Calculated properties

We ran the Bethe-Salpeter equation (on r²SCAN's bands) on monoclinic B3O6Sb in #5 (gap: HSE06) and found that its binding energy of the lowest singlet exciton by the Bethe-Salpeter equation is 1.135 eV, its height of the first bright exciton above the lowest singlet is 0.000 meV, its separation of the lowest singlet from the first that isn't dark is 0.000 meV, its total oscillator strength of the first bright exciton is 2.78 per nm³, its best-polarised oscillator strength of the first bright exciton is 8.3 per nm³ and its height of the lowest singlet exciton above the lowest triplet is 1215.3 meV.
When Pt8Ag in P-31m is calculated with r2SCAN, the shear modulus is 65 GPa and the Young's modulus is 179 GPa.
When monoclinic Nb8PtSe20 in #12 is calculated with r²SCAN+rVV10, the density is 6.38 g/cm³, the energy above competing phases is -1 meV/atom, the cohesive energy is 4.84 eV/atom and the states at Fermi level is 0.24 per eV per atom.
We ran a calculation of effective masses (r²SCAN on HSE06's structure, without spin-orbit coupling) on hexagonal AlLa3MgS7 in #173 and found that its density-of-states mass of the electrons is 1.61 mₑ, its density-of-states mass of the holes is 1.81 mₑ, its mean hole mass is 1.26 mₑ, its electrons' least distance to the next band, among the states near their edge is 0.22 eV, its electron mass in the lightest direction is 1.15 mₑ and its electron mass in the heaviest direction is 1.15 mₑ.
When a (001)-oriented tetragonal LaN4PZn2 surface in #121 (slab: large) is calculated with the study of adsorption in HSE06+D4 (starting from r²SCAN's structures), the adsorption energy of CO by HSE06+D4 is -1.53 eV.
We ran the study of a defect in DD-RSH-CAM (with r²SCAN's lattice and size correction) on an interstitial P atom (P_i) in β-Ga2O3 in #12 and found that its defect's donor level by DD-RSH-CAM, below the conduction-band bottom is 1.27 eV, its defect's acceptor level by DD-RSH-CAM, above the valence-band top is 4.46 eV and its defect's deepest level by DD-RSH-CAM, from the nearer band edge is 1.97 eV.
We ran a hydrogen-like model (on r²SCAN's band mass) on an interstitial In atom (In_i) in orthorhombic ordered Sn0.75Ge0.25O2 in #71 (remark: a hydrogen-like estimate) and found that its defect's donor level, below the conduction-band bottom is 0.02 eV.
When trigonal Mn8ZnZr3 in #156 is calculated with r2SCAN, the largest atomic moment is 3.34 μB, the magnetisation is 0.00 T and the size of the spin polarisation at Fermi level is 0.00 %.
We ran r2SCAN on triclinic Ni7Pt4 in #2 and found that its density is 14.30 g/cm³, its energy above competing phases is 31 meV/atom, its cohesive energy is 5.10 eV/atom and its states at Fermi level is 0.93 per eV per atom.
We ran r²SCAN+rVV10 on monoclinic Mg3S2Se in #9 and found that its density is 2.53 g/cm³, its energy above competing phases is 50 meV/atom and its cohesive energy is 3.96 eV/atom.
When orthorhombic Ba3H5I in #63 is calculated with HSE06, the calculated least direct gap is 3.62 eV.
We ran a search for surface states (r²SCAN) on monoclinic Ge2N6Sr5 in #15 and found that its calculated reach of empty surface states into the gap is 0.33 eV, its calculated reach of filled surface states into the gap is 0.00 eV and its calculated part of the gap that surface states fill is 0.33 eV.